Calculated properties

Q: What does r2SCAN give for ZnSi2Se (space group R3m, rhombohedral) (temperature: 300, grain: 20)?
A: The phonon thermal conductivity along the c axis at 300 K from r2SCAN Boltzmann transport calculations is 17.83 W/m-K.